DFT results

tetragonal KPd2P2 (I4/mmm) by PET-MAD-S 1.6 (machine-learned potential) → lowest zone-center optical phonon frequency (negative if imaginary) 61.78 cm⁻¹
cubic Fr2TlGaCl6 (Fm-3m), with the lattice vectors of Fr2TlInCl6 by PBEsol+SOC → lowest zone-center optical phonon frequency (negative if imaginary) 20.93 cm⁻¹